Simulation summary

tetragonal Sr2NiO3Cl (P4/nmm), (100)-oriented surface, 3.8 Å film by PBEsol → near-Fermi-level density of states (DOS, window half-width ≈ 0.2 eV) 0.355 states/eV per atom, spin polarisation of the electronic states near the Fermi level 5.78 %, maximum atom-resolved spin moment 0.731 Bohr magnetons
orthorhombic MgPb2SSe2 (Imm2), (100)-oriented surface, 4.1 Å film by r²SCAN+SOC → IP 5.02 eV
Al5P2Sb3 (Imm2), (100) surface, 8.3 Å film by r2SCAN → EA 4.06 eV
cubic Mn2CoAl (F-43m), Cu incorporated on the Co sublattice, 25% Cu by PBEsol (remark: doubtful: the moment doesn't fit the electron count, so bands are partly filled on this k-mesh) → M_tot per cell 7.6 Bohr magnetons, maximum atom-resolved spin moment 2.474 Bohr magnetons